Simulation summary

When a Zn atom (with a share of the trapped electrons; neighbours O at 1.94, 2.02 and 2.11 Å; nearest metal Ga at 2.58 Å; 1.56 Å from the defect) at an O vacancy holding one H (charge -1; as H on metal; the missing O was bonded to 1 In and 2 Ga; nearest metals Ga at 1.5 Å, Zn at 1.6 Å, Zn at 2.3 Å, Ga at 2.5 Å and Ga at 3.0 Å) in amorphous InGaZnO4 is calculated with DFT (r2SCAN) (remark: not checked against measurements; a learned potential made the glass; metals trap two of the electrons, and in HSE06 such forms are almost never as stable as charge +1; without the cell's charged background, about 0.2 eV higher per unit of positive charge; with the core hole its sign may differ), the initial-state chemical shift of the Zn 1s binding energy from its mean in the defect-free film is 0.49 eV and the Zn 1s binding energy shift without final-state effects, relative to the same atom in the absence of the defect is 0.65 eV.